Calculated properties

crystal  space group  case  method  remark  result
trigonal AlCuTe₂  P3m1, no. 156  -1% equibiaxial strain in (0001)  PBE  without LO-TO splitting  ω_max(Γ) 359 cm^-1
trigonal Cd₂PCl  P3m1, no. 156  cell parameters taken from Cd₂AsCl  PBE  without LO-TO splitting  ω_max(Γ) 289 cm^-1
Y3AlN4  P3m1  on the lattice of In3AlN4  PBEsol  -  me* 0.35 mₑ
orthorhombic Nb₃RuO₈  Immm, no. 71  -  LDA  without LO-TO splitting  ω_max(Γ) 775 cm^-1